First-principles data

r²SCAN+rVV10 predicts that K3PaGe2Se6 in C2/m, monoclinic has a splitting of the top two valence bands of 0.52 eV.